DFT results

Compound	Space group	Theory	Result
CsCl-type YRh	-	r²SCAN	theoretical density 7.98 g/cm^3; formation energy with respect to competing phases -80 meV atom⁻¹; E_coh 5.65 eV/atom; density of states at the Fermi energy 0.43 per eV per atom
Hf3CuH4	P4/mmm, tetragonal	r²SCAN	average volume per atom 11 A^3/atom
beryllium	P63/mmc, hexagonal	r2SCAN+rVV10	average volume per atom 8 A^3/atom
zinc phosphorus triselenide	R-3, rhombohedral	r2SCAN+rVV10	energy separation between the highest and second-highest valence bands at the VBM k-point 0.67 eV; minimum energy separation to the next conduction band for states near the CBM 0.80 eV; minimum splitting between the top two valence bands near the VBM 0.39 eV; avg. intralayer hole eff. mass 0.46 mₑ